First-principles data

In8Bi7P (space group F-43m) was studied in DFT (r2SCAN), where its max. Γ phonon freq. (computed cell) equals 244.2 1/cm and its mixing energy relative to InP and InBi in the F-43m structure equals 35.41 meV/atom.